Calculated properties

r2SCAN with a full core hole gives an O atom (neighbours Zn at 1.93 Å (which has 4 O), Zn at 2.05 Å (4 O), In at 2.18 Å (6 O), In at 2.39 Å (6 O); 2.59 Å from the defect) at an O vacancy (charge 0; the missing O was bonded to 1 In, 1 Ga and 2 Zn; nearest metals Ga at 1.5 Å, Zn at 1.8 Å, In at 2.3 Å, Zn at 2.6 Å and Ga at 3.4 Å) in amorphous InGaZnO4 (cooled at 270 K/ps) (1 eV broadening, energy scale calibrated to ZnO's measured peak) (remark: not checked against measurements; a learned potential made the glass; the structure isn't a minimum in HSE06; includes a lasting rearrangement of the glass) an O K-edge absorption cross section at the 1st of 3 peaks of 0.97 Mb, an O K-edge XAS peak cross-section (peak 2 of 3) of 0.71 Mb and an O K-edge absorption cross section at the 3rd of 3 peaks of 0.57 Mb.